{"compound": "AuAsS", "space_group": "Pca21, No. 29", "method": "AMSET (on HSE06's bands)", "mobility of electrons in the photodiode [cm²/(V s)]": 317.4, "mobility of holes in the photodiode [cm²/(V s)]": 107.1}
{"compound": "TmAgSe2", "space_group": "P212121, No. 19", "method": "AMSET (on r2SCAN's bands)", "mobility of electrons in the photodiode [cm²/(V s)]": 13.3, "mobility of holes in the photodiode [cm²/(V s)]": 24.2}
{"compound": "Ca2AlO3Br", "space_group": "P4/nmm, No. 129", "system": "wavelength: 150, thickness: 2000, diameter: 50, bias: 3, gap: HSE06, bands: semilocal", "method": "AMSET (on r2SCAN's bands)", "mobility of electrons in the photodiode [cm²/(V s)]": 13.2, "mobility of holes in the photodiode [cm²/(V s)]": 10.1}
{"compound": "SrGa4O7", "space_group": "C2/c, No. 15", "method": "AMSET (on r2SCAN's bands)", "mobility of electrons in the photodiode [cm²/(V s)]": 40.3, "mobility of holes in the photodiode [cm²/(V s)]": 1.9}
{"compound": "silver metagermanate", "space_group": "P212121, No. 19", "method": "AMSET (on r2SCAN's bands)", "mobility of electrons in the photodiode [cm²/(V s)]": 45.0, "mobility of holes in the photodiode [cm²/(V s)]": 3.0}
{"compound": "Zn2Ge3O8", "space_group": "C2/m", "method": "AMSET (on r2SCAN's bands)", "mobility of electrons in the photodiode [cm²/(V s)]": 172.7, "mobility of holes in the photodiode [cm²/(V s)]": 4.0}
{"compound": "In2Te2S", "space_group": "Cc", "system": "wavelength: 405, thickness: 500, diameter: 20, bias: 1.2, gap: G0W0, bands: semilocal", "method": "AMSET (on r2SCAN's bands)", "mobility of electrons in the photodiode [cm²/(V s)]": 151.6, "mobility of holes in the photodiode [cm²/(V s)]": 25.1}
{"compound": "AgCdAlTe3", "space_group": "Cm, No. 8", "method": "AMSET (on r2SCAN's bands)", "mobility of electrons in the photodiode [cm²/(V s)]": 486.7, "mobility of holes in the photodiode [cm²/(V s)]": 61.6}
{"compound": "Ag3HgI3", "space_group": "C2/m, No. 12", "method": "AMSET (on r2SCAN's bands)", "mobility of electrons in the photodiode [cm²/(V s)]": 36.0, "mobility of holes in the photodiode [cm²/(V s)]": 7.9}